DFT results

PBEsol predicts that Nb3Fe3C in Fd-3m (remark: the magnetic order is undecided) has a maximum atomic magnetic moment μ<sub>max</sub> of 0.30 Bohr magnetons, a spontaneous magnetization of 0.07 T, an absolute value of the spin polarization at E<sub>F</sub> of 32 % and an energy advantage of parallel spin alignment over the best alternative arrangement of 1 meV per magnetic atom.
r²SCAN predicts that NiMnN<sub>2</sub> in R-3m (remark: the magnetic order is undecided) has a maximum atomic magnetic moment μ<sub>max</sub> of 2.44 Bohr magnetons, a spontaneous magnetization of 0.31 T, an absolute value of the spin polarization at E<sub>F</sub> of 76 % and an energy advantage of parallel spin alignment over the best alternative arrangement of -3.9 meV per magnetic atom.
HSE06 gives Ti<sub>2</sub>TcO<sub>6</sub> in Pnnm a maximum atomic magnetic moment μ<sub>max</sub> of 1.69 Bohr magnetons, a spontaneous magnetization of 0.00 T and an energy advantage of parallel spin alignment over the best alternative arrangement of -74 meV per magnetic atom.
r²SCAN gives MnNi<sub>6</sub>Be<sub>3</sub>Si<sub>2</sub> in P4/nmm a maximum atomic magnetic moment μ<sub>max</sub> of 3.74 Bohr magnetons, a spontaneous magnetization of 0.00 T, an absolute value of the spin polarization at E<sub>F</sub> of 0.00 % and an energy advantage of parallel spin alignment over the best alternative arrangement of -77 meV per magnetic atom.